Relaxed structures from a DFT study of the P vacancy at the P core of the Lomer edge dislocation in InP (F-43m)

They can include metastable forms and reference structures, such as a clean host or a free molecule. Learned potentials proposed many of the starting structures, and made any amorphous part.

The defect in the dipole's cell (In280P279, net moment 1 μB), relaxed in r2SCAN:
559
Lattice="20.6708 -20.9767 -2.0937 20.6722 20.9767 2.0832 0 0 16.707" pbc="T T T"
In 20.743 -18.749 -0.008
P 18.777 -17.186 -0.003
P 22.896 -17.243 -0.008
In 21.27 -12.766 -0.006
In 25.407 -12.784 -0.01
In 17.205 -12.663 -0.012
In 13.13 -12.476 0.002
P 23.351 -11.252 -0.008
P 27.558 -11.322 -0.013
P 19.277 -11.209 -0.005
P 11.021 -11.119 0.004
P 15.226 -11.118 0.003
In 8.946 -6.949 0.004
In 13.091 -6.948 0.004
In 17.18 -6.845 0
In 21.188 -6.746 -0.005
In 25.346 -6.725 -0.009
In 29.581 -6.603 -0.017
In 33.787 -6.594 -0.025
P 11.018 -5.56 0.002
P 6.943 -5.443 0.002
P 15.094 -5.441 0.001
P 19.106 -5.232 -0.003
P 23.215 -5.225 -0.006
P 27.392 -5.163 -0.01
P 35.959 -5.125 -0.029
P 31.682 -5 -0.024
In 9.539 -1.372 0.002
In 12.502 -1.37 0
In 1.629 -0.765 -0.004
In 5.755 -0.841 -0.001
In 16.289 -0.839 -0.004
In 20.417 -0.766 -0.006
In 24.582 -0.741 -0.007
In 38.806 -0.725 -0.022
In 28.862 -0.538 -0.006
P 33.987 -1.864 1.866
In 29.897 2.589 1.934
In 36.058 -3.51 1.987
In 31.686 -3.374 2.022
P 20.247 -20.198 2.075
In 23.142 -15.77 2.083
In 19.028 -15.738 2.089
P 25.296 -14.297 2.078
P 21.128 -14.238 2.085
P 17.138 -14.078 2.092
In 19.287 -9.764 2.085
In 23.361 -9.752 2.082
In 27.551 -9.767 2.075
In 31.692 -9.766 2.069
In 11.018 -9.723 2.095
In 15.214 -9.719 2.093
P 8.921 -8.346 2.095
P 13.116 -8.346 2.094
P 17.257 -8.264 2.09
P 21.3 -8.223 2.084
P 25.442 -8.244 2.08
P 29.619 -8.171 2.067
In 11.018 -4.204 2.118
In 7.046 -4.032 2.091
In 14.988 -4.03 2.089
In 18.879 -3.772 2.087
In 22.989 -3.744 2.086
In 27.237 -3.648 2.078
P 9.097 -2.613 2.145
P 12.937 -2.611 2.144
P 5.268 -2.273 2.086
P 16.766 -2.271 2.084
P 20.849 -2.219 2.082
P 25.004 -2.207 2.079
P 38.362 -2.183 2.059
P 29.298 -2.088 2.053
In 8.537 2.027 2.099
In 13.509 2.029 2.097
In 4.243 2.197 2.092
In 17.806 2.198 2.089
In 21.982 2.225 2.086
In 26.07 2.264 2.075
In 37.359 2.253 2.067
P 11.023 3.243 2.087
P 6.491 3.623 2.081
P 15.557 3.623 2.078
P 19.826 3.732 2.082
P 23.953 3.778 2.086
P 27.839 4.024 2.084
P 35.647 4.086 2.073
P 31.616 4.407 2.062
In 8.95 8.044 2.081
In 13.097 8.045 2.079
In 17.309 8.196 2.078
In 21.444 8.214 2.081
In 25.508 8.309 2.085
In 29.596 8.482 2.073
P 11.023 9.642 2.076
P 15.157 9.66 2.074
P 19.361 9.733 2.078
P 23.439 9.769 2.083
P 27.497 9.845 2.084
In 25.529 14.129 2.085
In 21.515 14.238 2.079
In 17.344 14.284 2.074
P 23.602 15.744 2.082
P 19.488 15.763 2.076
In 33.514 2.914 2.389
In 29.589 -6.599 4.145
In 33.796 -6.584 4.136
P 35.948 -5.081 4.087
P 31.693 -4.987 4.107
In 34.44 -0.654 4.089
In 20.711 -18.758 4.168
P 18.734 -17.208 4.169
P 22.869 -17.249 4.168
In 21.267 -12.768 4.175
In 25.404 -12.786 4.166
In 17.208 -12.656 4.188
In 13.121 -12.488 4.179
P 23.348 -11.254 4.17
P 27.556 -11.323 4.162
P 19.278 -11.205 4.177
P 11.019 -11.123 4.184
P 15.217 -11.125 4.179
In 8.939 -6.955 4.192
In 13.095 -6.954 4.19
In 17.176 -6.847 4.18
In 21.187 -6.748 4.174
In 25.349 -6.725 4.169
P 11.017 -5.58 4.208
P 6.94 -5.445 4.182
P 15.094 -5.443 4.18
P 19.106 -5.236 4.176
P 23.216 -5.228 4.174
P 27.397 -5.162 4.166
In 9.651 -1.203 4.215
In 12.386 -1.2 4.215
In 1.576 -0.763 4.171
In 5.724 -0.842 4.181
In 16.314 -0.84 4.18
In 20.462 -0.763 4.172
In 24.67 -0.731 4.164
In 28.949 -0.651 4.156
In 38.709 -0.721 4.151
P 7.936 0.63 4.176
P 14.103 0.631 4.175
P 3.764 0.746 4.173
P 18.275 0.747 4.171
P 22.463 0.774 4.17
P 26.677 0.834 4.165
P 36.698 0.847 4.151
P 32.765 1.331 4.222
P 30.547 1.384 4.174
In 11.023 4.841 4.18
In 6.669 5.121 4.172
In 15.377 5.123 4.168
In 19.577 5.208 4.17
In 23.696 5.239 4.173
In 27.698 5.464 4.158
In 35.715 5.515 4.187
In 31.676 5.782 4.159
P 8.925 6.473 4.17
P 13.121 6.474 4.168
P 17.421 6.683 4.165
P 21.591 6.739 4.171
P 25.603 6.875 4.171
P 29.583 7.109 4.176
P 33.785 7.098 4.167
In 15.157 11.218 4.159
In 19.341 11.239 4.165
In 23.421 11.215 4.171
In 27.502 11.248 4.174
P 25.457 12.707 4.173
P 13.089 12.814 4.154
P 17.258 12.754 4.157
P 21.408 12.759 4.168
In 19.704 17.245 4.167
In 23.826 17.202 4.174
P 21.855 18.759 4.165
In 27.554 -9.766 6.247
In 31.695 -9.765 6.24
P 29.623 -8.168 6.234
In 36.119 -3.638 6.222
In 31.685 -3.486 6.226
P 38.347 -2.192 6.241
P 34.021 -2.089 6.204
P 15.157 9.661 6.248
In 17.328 14.304 6.224
P 20.239 -20.203 6.256
In 23.13 -15.773 6.257
In 19.005 -15.749 6.262
P 25.286 -14.297 6.254
P 21.111 -14.247 6.259
P 17.112 -14.097 6.269
In 19.286 -9.764 6.269
In 23.363 -9.752 6.257
In 11.018 -9.732 6.281
In 15.208 -9.735 6.278
P 8.921 -8.357 6.279
P 13.116 -8.355 6.277
P 17.251 -8.273 6.267
P 21.301 -8.225 6.263
P 25.444 -8.244 6.256
In 11.019 -4.14 6.275
In 7.057 -4.024 6.27
In 14.981 -4.021 6.269
In 18.892 -3.768 6.263
In 23.007 -3.736 6.258
In 27.253 -3.65 6.254
P 9.071 -2.589 6.273
P 12.966 -2.587 6.272
P 5.258 -2.28 6.265
P 16.781 -2.279 6.263
P 20.867 -2.219 6.26
P 25.031 -2.201 6.256
P 29.351 -2.103 6.255
In 8.509 2.027 6.267
In 13.534 2.03 6.265
In 4.219 2.192 6.263
In 17.823 2.194 6.26
In 22.001 2.22 6.259
In 26.093 2.245 6.257
In 37.289 2.247 6.253
In 29.91 2.753 6.272
In 33.459 2.755 6.316
P 11.022 3.231 6.26
P 6.467 3.627 6.261
P 15.576 3.629 6.258
P 19.843 3.73 6.258
P 23.975 3.77 6.26
P 27.802 4.064 6.27
P 35.574 4.061 6.261
P 31.687 4.469 6.278
In 8.948 8.043 6.258
In 13.098 8.045 6.255
In 17.308 8.196 6.253
In 21.444 8.215 6.258
In 25.509 8.308 6.26
In 29.587 8.491 6.275
P 11.022 9.641 6.25
P 19.361 9.732 6.252
P 23.439 9.768 6.259
P 27.49 9.852 6.268
In 25.535 14.121 6.267
In 21.515 14.236 6.257
P 23.605 15.736 6.261
P 19.487 15.761 6.254
In 20.709 -18.757 8.346
P 18.731 -17.212 8.348
P 22.869 -17.249 8.345
In 21.266 -12.766 8.343
In 25.406 -12.785 8.341
P 23.349 -11.254 8.343
P 27.558 -11.32 8.337
In 21.195 -6.742 8.348
In 25.353 -6.724 8.344
In 29.581 -6.625 8.331
In 33.801 -6.621 8.324
P 19.113 -5.235 8.349
P 23.225 -5.222 8.347
P 27.405 -5.163 8.342
P 35.973 -5.151 8.315
P 31.689 -5.036 8.319
In 1.573 -0.762 8.35
In 16.314 -0.839 8.349
In 20.468 -0.762 8.348
In 24.677 -0.733 8.348
In 38.703 -0.729 8.336
In 28.959 -0.643 8.349
In 34.421 -0.641 8.308
P 14.101 0.625 8.348
P 18.28 0.745 8.347
P 22.471 0.773 8.348
P 36.691 0.833 8.34
In 11.023 4.834 8.346
In 6.661 5.125 8.348
In 15.383 5.128 8.345
In 19.582 5.207 8.346
In 23.703 5.232 8.349
P 8.924 6.47 8.345
P 13.121 6.473 8.342
P 17.427 6.686 8.343
P 21.597 6.738 8.346
In 15.161 11.221 8.331
In 19.338 11.244 8.334
In 23.424 11.212 8.349
P 13.093 12.818 8.318
P 17.256 12.765 8.316
P 21.41 12.757 8.345
In 19.701 17.249 8.341
In 23.819 17.206 8.347
P 21.845 18.759 8.343
In 17.199 -12.677 8.368
In 13.119 -12.502 8.389
P 19.268 -11.216 8.354
P 11.022 -11.13 8.372
P 15.217 -11.137 8.367
In 8.948 -6.939 8.358
In 13.092 -6.938 8.357
In 17.181 -6.845 8.352
P 11.019 -5.556 8.355
P 6.937 -5.446 8.355
P 15.102 -5.444 8.353
In 9.65 -1.221 8.354
In 12.389 -1.219 8.353
In 5.726 -0.841 8.351
P 7.94 0.624 8.35
P 3.761 0.744 8.35
P 26.687 0.831 8.35
P 30.572 1.378 8.37
P 32.801 1.371 8.393
In 27.694 5.485 8.365
In 35.687 5.483 8.364
In 31.693 5.799 8.389
P 25.597 6.884 8.354
P 29.589 7.112 8.373
P 33.795 7.114 8.362
In 27.509 11.229 8.375
P 25.466 12.695 8.357
P 20.245 -20.202 10.434
In 23.143 -15.769 10.429
In 19.026 -15.732 10.425
P 25.298 -14.295 10.431
P 21.129 -14.237 10.43
In 19.29 -9.764 10.438
In 23.363 -9.752 10.432
In 27.553 -9.77 10.428
In 31.694 -9.769 10.422
In 15.217 -9.721 10.444
P 8.92 -8.349 10.442
P 13.122 -8.348 10.441
P 17.26 -8.265 10.441
P 21.303 -8.224 10.434
P 25.445 -8.245 10.43
P 29.621 -8.175 10.426
In 11.02 -4.14 10.434
In 7.058 -4.023 10.439
In 14.982 -4.021 10.438
In 18.892 -3.768 10.436
In 23.008 -3.735 10.436
In 27.254 -3.652 10.433
In 36.126 -3.648 10.412
In 31.683 -3.495 10.414
P 9.072 -2.588 10.434
P 12.967 -2.587 10.433
P 5.258 -2.28 10.438
P 16.782 -2.278 10.436
P 20.868 -2.219 10.436
P 25.032 -2.202 10.438
P 38.346 -2.194 10.427
P 29.352 -2.11 10.433
P 34.02 -2.119 10.385
In 8.51 2.028 10.432
In 13.535 2.03 10.431
In 4.219 2.193 10.437
In 17.824 2.195 10.434
In 22.002 2.22 10.437
In 26.096 2.245 10.447
P 11.023 3.231 10.433
P 6.468 3.627 10.436
P 15.577 3.629 10.433
P 19.844 3.73 10.434
P 23.977 3.77 10.438
In 8.95 8.045 10.429
In 13.1 8.048 10.427
In 17.311 8.199 10.43
In 21.445 8.218 10.432
P 11.024 9.645 10.425
P 15.159 9.666 10.423
P 19.361 9.739 10.426
P 23.444 9.767 10.44
In 25.531 14.128 10.438
In 21.515 14.238 10.432
In 17.355 14.263 10.419
P 23.6 15.741 10.434
P 19.485 15.762 10.429
P 17.106 -14.114 10.452
In 11.021 -9.718 10.452
In 37.281 2.238 10.451
In 29.922 2.737 10.489
In 33.461 2.739 10.517
P 27.812 4.055 10.452
P 35.571 4.054 10.45
P 31.692 4.457 10.487
In 25.512 8.305 10.451
In 29.616 8.445 10.502
P 27.516 9.819 10.464
In 20.746 -18.751 12.513
P 18.789 -17.182 12.513
P 22.899 -17.243 12.518
In 21.271 -12.766 12.521
In 25.408 -12.784 12.519
In 17.21 -12.667 12.528
In 13.131 -12.477 12.539
P 23.352 -11.253 12.521
P 27.559 -11.322 12.517
P 19.278 -11.209 12.527
P 11.021 -11.121 12.539
P 15.23 -11.119 12.534
In 8.941 -6.949 12.528
In 13.099 -6.947 12.526
In 17.18 -6.843 12.529
In 21.19 -6.746 12.522
In 25.35 -6.726 12.519
In 29.583 -6.613 12.516
In 33.797 -6.602 12.512
P 11.019 -5.576 12.504
P 6.941 -5.44 12.53
P 15.099 -5.439 12.529
P 19.11 -5.233 12.525
P 23.218 -5.228 12.52
P 27.398 -5.165 12.52
P 35.965 -5.125 12.524
P 31.686 -5.015 12.523
In 9.653 -1.203 12.492
In 12.387 -1.202 12.491
In 1.575 -0.762 12.526
In 5.726 -0.842 12.521
In 16.315 -0.84 12.518
In 20.463 -0.763 12.525
In 24.672 -0.73 12.531
In 28.962 -0.651 12.538
In 34.383 -0.663 12.483
In 38.694 -0.716 12.521
P 7.938 0.63 12.524
P 14.104 0.63 12.521
P 3.765 0.746 12.527
P 18.276 0.747 12.523
P 22.464 0.774 12.525
P 26.681 0.828 12.533
P 36.685 0.838 12.54
In 11.025 4.843 12.512
In 6.671 5.123 12.524
In 15.38 5.125 12.521
In 19.581 5.21 12.521
In 23.705 5.238 12.525
P 8.928 6.475 12.519
P 13.123 6.477 12.517
P 17.424 6.685 12.519
P 21.597 6.741 12.52
P 25.618 6.87 12.537
In 15.162 11.215 12.516
In 19.343 11.237 12.52
In 23.422 11.216 12.527
In 27.5 11.248 12.532
P 25.457 12.707 12.528
P 13.093 12.81 12.516
P 17.261 12.752 12.517
P 21.408 12.758 12.521
In 19.701 17.249 12.519
In 23.82 17.207 12.521
P 21.845 18.759 12.521
P 30.57 1.359 12.572
P 32.79 1.354 12.594
In 35.682 5.445 12.572
In 27.716 5.463 12.561
P 29.664 7.03 12.586
P 33.79 7.079 12.558
In 31.755 5.65 12.681
P 20.321 -20.192 14.606
In 23.146 -15.769 14.609
In 19.03 -15.731 14.606
P 25.3 -14.295 14.608
P 21.133 -14.236 14.612
P 17.116 -14.102 14.614
In 19.29 -9.762 14.615
In 23.363 -9.752 14.61
In 27.552 -9.768 14.606
In 31.692 -9.767 14.601
In 11.021 -9.718 14.622
In 15.215 -9.718 14.62
P 8.922 -8.344 14.621
P 13.119 -8.343 14.62
P 17.26 -8.263 14.619
P 21.303 -8.222 14.612
P 25.443 -8.244 14.608
P 29.619 -8.171 14.605
In 11.019 -4.201 14.595
In 7.048 -4.03 14.622
In 14.99 -4.028 14.621
In 18.881 -3.771 14.613
In 22.991 -3.743 14.608
In 27.243 -3.647 14.609
In 36.091 -3.578 14.614
In 31.678 -3.423 14.606
P 9.099 -2.61 14.565
P 12.939 -2.61 14.564
P 5.27 -2.271 14.618
P 16.768 -2.27 14.616
P 20.851 -2.218 14.615
P 25.007 -2.208 14.615
P 38.362 -2.192 14.606
P 29.307 -2.093 14.638
P 34.007 -2.014 14.639
In 8.539 2.027 14.6
In 13.512 2.029 14.599
In 4.246 2.198 14.607
In 17.81 2.199 14.605
In 21.99 2.226 14.608
In 26.088 2.264 14.621
In 37.341 2.309 14.616
P 11.025 3.244 14.605
P 6.494 3.623 14.616
P 15.559 3.624 14.613
P 19.831 3.733 14.609
P 23.965 3.777 14.611
P 27.86 4.021 14.634
P 35.494 3.978 14.621
In 8.951 8.044 14.608
In 13.098 8.046 14.606
In 17.31 8.197 14.608
In 21.445 8.214 14.611
In 25.51 8.308 14.62
In 29.592 8.481 14.63
P 11.024 9.642 14.606
P 15.158 9.661 14.606
P 19.363 9.733 14.608
P 23.441 9.768 14.614
P 27.497 9.846 14.62
In 25.533 14.131 14.615
In 21.517 14.236 14.609
In 17.344 14.278 14.609
P 23.602 15.743 14.611
P 19.488 15.758 14.604
P 31.846 4.211 14.734
In 29.934 2.616 14.793
In 33.54 2.319 14.968
In 34.342 -0.105 16.481
In 35.69 5.473 16.635
P 8.013 0.618 16.704
P 14.031 0.619 16.702
P 3.808 0.755 16.703
P 18.239 0.755 16.701
P 22.404 0.777 16.701
P 26.55 0.821 16.703
P 36.872 0.867 16.688
P 30.684 1.159 16.73
In 11.025 4.841 16.699
In 6.673 5.125 16.702
In 15.377 5.126 16.699
In 19.577 5.208 16.699
In 23.7 5.239 16.701
In 27.697 5.459 16.709
In 31.724 5.753 16.669
P 8.929 6.475 16.699
P 13.12 6.475 16.696
P 17.421 6.684 16.697
P 21.592 6.739 16.699
P 25.607 6.876 16.707
P 29.613 7.073 16.705
P 33.802 7.109 16.71
In 15.159 11.217 16.694
In 19.342 11.238 16.697
In 23.421 11.216 16.702
In 27.501 11.252 16.706
P 25.456 12.709 16.704
P 13.09 12.812 16.692
P 17.26 12.753 16.696
P 21.408 12.759 16.698
In 19.707 17.245 16.691
In 23.827 17.206 16.698
P 21.856 18.76 16.7
